Formula  Case  Functional  Work function [eV]
Ti$_2$MoAl  thin film exposing the (110) face, ~14 Å thick, outermost Ti replaced by Ta  DFT-r2SCAN  5.0